[r2SCAN+rVV10] (101) surface of α-cristobalite SiO2 with 4.9 Q³ silanols/nm², band of the O-H stretch of weakly hydrogen-bonded OH bonded to Si (the lower in wavenumber of 2 such; one mode per cell) at the reacting site before the step Sn-O-H* + HfCl4 → Sn-O-HfCl3* + HCl (earlier: SnCl4 binds at O-H and loses Cl as HCl, then H2O replaces the grafted group's Cl with OH, releasing HCl (three times)), 1.6 nm² cell (remark: not checked against measurements): infrared intensity (per cell, field normal to the surface) = 16 km/mol